Calculated properties

At the DFT-HSE06 level, the (010) facet of calcium magnesium sulfide (CaMg2S3) (space group No. 71) (5.4 Å film) shows an ionization energy of 5.94 eV.
According to MACE-MPA-0 (machine-learned potential), Zr2TiNi intermetallic (space group No. 99) has a lowest ω_opt(Γ) (< 0 if imaginary) of 92.73 cm⁻¹.